Calculated properties

Q: What does LAK on r²SCAN geometries give for an In atom (bonded to 5 O at 2.10 to 2.28 Å) in amorphous InGaZnO_x (In/Ga/Zn molar ratio 3/1/2) (quenched structure 5, no defects) (remark: such values missed their lab check, which had only other elements; a learned potential made the glass)?
A: The ¹¹⁵In quadrupolar coupling constant C_Q is -128 MHz.

Task: estimate the HSE06 on r²SCAN geometries result for an In atom (bonded to 5 O; 3.49 Å from the defect) at an O vacancy (charge 0; the missing O was bonded to 2 In and 1 Ga; nearest metals In at 2.4 Å, In at 2.5 Å, Ga at 3.1 Å, Ga at 3.4 Å and In at 3.5 Å) in InGaZnO4 in a low-density amorphous state at 5.24 g/cm³ (remark: such values missed their lab check, which had only other elements; a learned potential made the glass; the sign means little, as η is near 1).
Answer: ¹¹⁵In quadrupolar coupling constant C_Q -194 MHz

Task: estimate the HSE06 on r²SCAN geometries result for an In atom (bonded to 5 O at 2.03 to 2.27 Å) in amorphous InGaZnO_x (In/Ga/Zn molar ratio 5/1/3) (quenched structure 4, no defects) (remark: such values missed their lab check, which had only other elements; a learned potential made the glass).
Answer: ¹¹⁵In quadrupolar coupling constant C_Q -223 MHz

Task: estimate the HSE06 on r²SCAN geometries result for an In atom (neighbours O at 2.06, 2.07, 2.07 and 2.13 Å; nearest metal In at 3.24 Å; 2.23 Å from the defect) at an O vacancy (charge +2; the missing O was bonded to 3 In; nearest metals In at 2.2 Å, In at 2.5 Å, Ga at 2.7 Å, Zn at 2.7 Å and Zn at 2.8 Å) in amorphous InGaZnO_x (In/Ga/Zn molar ratio 2/1/1) (remark: such values missed their lab check, which had only other elements; a learned potential made the glass; includes a lasting rearrangement of the glass).
Answer: ¹¹⁵In quadrupolar coupling constant C_Q 238 MHz and asymmetry parameter of the nuclear quadrupole interaction 0.81

Task: estimate the DFT-r2SCAN result for an In atom (bonded to 5 O; 3.20 Å from the defect) at interstitial H (charge +1; as a hydroxyl; nearest metals Ga at 2.4 Å, In at 2.7 Å, Ga at 2.8 Å, Ga at 3.0 Å and In at 3.2 Å) in amorphous In-Ga-O with In:Ga = 2:1 (remark: such values missed their lab check, which had only other elements; a learned potential made the glass).
Answer: ¹¹⁵In quadrupolar coupling constant C_Q -216 MHz and asymmetry parameter of the nuclear quadrupole interaction 0.59

Task: estimate the HSE06 on r²SCAN geometries result for an In atom (bonded to 5 O; to 6 O without the defect; 2.52 Å from the defect) at an O vacancy (charge 0; the missing O was bonded to 2 In, 1 Ga and 1 Zn; nearest metals In at 1.4 Å, Ga at 1.7 Å, Zn at 2.5 Å, In at 2.5 Å and In at 3.7 Å) in amorphous InGaZnO_x (In/Ga/Zn molar ratio 3/1/1) (remark: such values missed their lab check, which had only other elements; a learned potential made the glass).
Answer: ¹¹⁵In quadrupolar coupling constant C_Q -106 MHz

Q: What does LAK on r²SCAN geometries give for an In atom (bonded to 6 O; 3.57 Å from the defect) at interstitial H (charge +1; as a hydroxyl; nearest metals In at 2.6 Å, Zn at 2.6 Å, In at 2.7 Å, In at 2.8 Å and Ga at 3.2 Å) in amorphous In-Ga-Zn oxide (In:Ga:Zn = 4:1:1) (remark: such values missed their lab check, which had only other elements; a learned potential made the glass)?
A: The ¹¹⁵In quadrupolar coupling constant C_Q is 215 MHz.

Q: What does HSE06 on r²SCAN geometries give for an In atom (bonded to 6 O; 3.60 Å from the defect) at interstitial H (charge +1; as a hydroxyl; nearest metals In at 2.3 Å, In at 2.6 Å, In at 2.7 Å, In at 2.7 Å and Ga at 3.0 Å) in amorphous InGaZnO_x (In/Ga/Zn molar ratio 2/2/1) (remark: such values missed their lab check, which had only other elements; a learned potential made the glass; includes a lasting rearrangement of the glass)?
A: The ¹¹⁵In quadrupolar coupling constant C_Q is -202 MHz.

Q: What does LAK on r²SCAN geometries give for an In atom (bonded to 6 O at 2.14 to 2.41 Å) in amorphous In2O3 (defect-free, quenched sample 4) (remark: such values missed their lab check, which had only other elements; a learned potential made the glass)?
A: The ¹¹⁵In quadrupolar coupling constant C_Q is -155 MHz.

Q: What does LAK on r²SCAN geometries give for an In atom (bonded to 5 O at 2.10 to 2.18 Å) (the 3rd highest in coupling of 3 such) in amorphous InGaZnO_x (In/Ga/Zn molar ratio 10/1/1) (quenched structure 2, no defects) (remark: such values missed their lab check, which had only other elements; a learned potential made the glass)?
A: The ¹¹⁵In quadrupolar coupling constant C_Q is 158 MHz.

Task: estimate the LAK on r²SCAN geometries result for an In atom (bonded to 7 O; to 6 O without the defect; 3.56 Å from the defect) at an O vacancy holding one H (charge -1; as H on metal; the missing O was bonded to 3 In and 1 Ga; nearest metals Ga at 1.7 Å, In at 1.8 Å, In at 2.5 Å, Ga at 3.6 Å and Ga at 3.7 Å) in amorphous In-Ga-O with In:Ga = 1:1 (remark: such values missed their lab check, which had only other elements; a learned potential made the glass; metals trap two of the electrons, and in HSE06 such forms are almost never as stable as charge +1).
Answer: ¹¹⁵In quadrupolar coupling constant C_Q 219 MHz

Task: estimate the HSE06 on r²SCAN geometries result for an In atom (bonded to 6 O; 2.58 Å from the defect) at interstitial H (charge -1; as a hydroxyl; nearest metals Zn at 2.4 Å, Zn at 2.5 Å, In at 2.6 Å, In at 2.6 Å and In at 2.8 Å) in amorphous In-Zn-O with In:Zn = 1:2 (remark: such values missed their lab check, which had only other elements; a learned potential made the glass; it may ionize in a larger cell; metals trap two of the electrons, and in HSE06 such forms are almost never as stable as charge +1; includes a lasting rearrangement of the glass).
Answer: ¹¹⁵In quadrupolar coupling constant C_Q -137 MHz

Q: What does HSE06 on r²SCAN geometries give for an In atom (bonded to 6 O; 2.43 Å from the defect) at an O vacancy (charge 0; the missing O was bonded to 1 In and 3 Ga; nearest metals Ga at 1.4 Å, Ga at 1.5 Å, Ga at 2.4 Å, In at 2.4 Å and Ga at 3.2 Å) in amorphous InGaZnO_x (In/Ga/Zn molar ratio 1/3/2) (remark: such values missed their lab check, which had only other elements; a learned potential made the glass)?
A: The ¹¹⁵In quadrupolar coupling constant C_Q is -195 MHz.

Task: estimate the DFT-r2SCAN result for an In atom (bonded to 6 O; to 5 O without the defect; 3.04 Å from the defect) at an O vacancy holding two H (charge +2; as one H on metal and a hydroxyl; the missing O was bonded to 1 In and 2 Ga; nearest metals In at 1.8 Å, Ga at 1.8 Å, Ga at 2.7 Å, Ga at 2.9 Å and Ga at 3.5 Å) in amorphous In-Ga-O with In:Ga = 3:1 (remark: such values missed their lab check, which had only other elements; a learned potential made the glass; the sign means little, as η is near 1).
Answer: ¹¹⁵In quadrupolar coupling constant C_Q 186 MHz and asymmetry parameter of the nuclear quadrupole interaction 0.90

Task: estimate the DFT-r2SCAN result for an In atom (bonded to 6 O; 3.94 Å from the defect) at an O vacancy (charge 0; the missing O was bonded to 2 In and 3 Zn; nearest metals Zn at 1.7 Å, In at 2.0 Å, Zn at 2.2 Å, Zn at 2.6 Å and In at 2.6 Å) in amorphous In-Zn-O with In:Zn = 1:1 (remark: such values missed their lab check, which had only other elements; a learned potential made the glass).
Answer: ¹¹⁵In quadrupolar coupling constant C_Q 136 MHz and asymmetry parameter of the nuclear quadrupole interaction 0.60

Q: What does LAK on r²SCAN geometries give for an In atom (bonded to 6 O; to 5 O without the defect; 2.87 Å from the defect) at interstitial H (charge -1; as a hydroxyl; nearest metals Zn at 2.4 Å, In at 2.5 Å, Zn at 2.7 Å, Zn at 2.7 Å and In at 2.9 Å) in amorphous InGaZnO_x (In/Ga/Zn molar ratio 2/1/2) (remark: such values missed their lab check, which had only other elements; a learned potential made the glass; metals trap two of the electrons, and in HSE06 such forms are almost never as stable as charge +1; includes a lasting rearrangement of the glass; the sign means little, as η is near 1)?
A: The ¹¹⁵In quadrupolar coupling constant C_Q is -237 MHz.

Q: What does DFT-r2SCAN give for an In atom (with a share of the trapped electrons; neighbours O at 2.09, 2.13, 2.31 and 2.32 Å; nearest metal Zn at 2.60 Å; 4.65 Å from the defect) at interstitial H (charge -1; as a hydroxyl; nearest metals Zn at 2.4 Å, Zn at 2.5 Å, Zn at 2.6 Å, Ga at 2.6 Å and Zn at 3.0 Å) in amorphous InGaZnO_x (In/Ga/Zn molar ratio 1/3/6) (remark: such values missed their lab check, which had only other elements; a learned potential made the glass; metals trap two of the electrons, and in HSE06 such forms are almost never as stable as charge +1; includes a lasting rearrangement of the glass)?
A: The ¹¹⁵In quadrupolar coupling constant C_Q is -394 MHz and the asymmetry parameter of the nuclear quadrupole interaction is 0.04.

Q: What does DFT-r2SCAN give for an In atom (bonded to 5 O at 2.00 to 2.20 Å) in amorphous In-Ga-Zn oxide (In:Ga:Zn = 3:2:1) (defect-free, quenched sample 1) (remark: such values missed their lab check, which had only other elements; a learned potential made the glass)?
A: The ¹¹⁵In quadrupolar coupling constant C_Q is -150 MHz and the asymmetry parameter of the nuclear quadrupole interaction is 0.36.

Task: estimate the HSE06 on r²SCAN geometries result for an In atom (bonded to 6 O; 3.64 Å from the defect) at interstitial H (charge -1; as a hydroxyl; nearest metals Zn at 2.2 Å, Zn at 2.3 Å, In at 2.5 Å, In at 2.6 Å and In at 2.6 Å) in amorphous In-Zn-O with In:Zn = 1:3 (remark: such values missed their lab check, which had only other elements; a learned potential made the glass; it may ionize in a larger cell; metals trap two of the electrons, and in HSE06 such forms are almost never as stable as charge +1; includes a lasting rearrangement of the glass).
Answer: ¹¹⁵In quadrupolar coupling constant C_Q -76 MHz

Task: estimate the r²SCAN with semicore states result for an In atom (bonded to 4 O at 2.04 to 2.09 Å) in amorphous In-Zn-O with In:Zn = 5:1 (quenched structure 1, no defects) (remark: such values missed their lab check, which had only other elements; a learned potential made the glass).
Answer: ¹¹⁵In quadrupolar coupling constant C_Q 193 MHz

Q: What does DFT-r2SCAN give for an In atom (bonded to 4 O; to 5 O without the defect; 2.33 Å from the defect) at an O vacancy holding one H (charge -1; as H on metal; the missing O was bonded to 1 In, 1 Ga and 1 Zn; nearest metals In at 1.7 Å, In at 2.0 Å, In at 2.3 Å, Zn at 2.3 Å and Zn at 3.7 Å) in amorphous In-Ga-Zn oxide (In:Ga:Zn = 5:1:6) (remark: such values missed their lab check, which had only other elements; a learned potential made the glass; the structure isn't a minimum in HSE06; metals trap two of the electrons, and in HSE06 such forms are almost never as stable as charge +1)?
A: The ¹¹⁵In quadrupolar coupling constant C_Q is 217 MHz and the asymmetry parameter of the nuclear quadrupole interaction is 0.70.